Computed values

Crystal & System & Method & Remark & Bulk energy difference ΔE, parent phase minus monoclinic (P21/c) phase [meV per cation] \\
\hline
t-HfO₂ (110) slab in vacuum (P42/nmc, 6 cation layers) & indexed with a = 3.6 Å, b = 3.6 Å, c = 5.2 Å, coverage of 1 H₂O per 26 Å² on each surface & LDA on r2SCAN+rVV10 geometries & not checked against measurements & 114.6 \\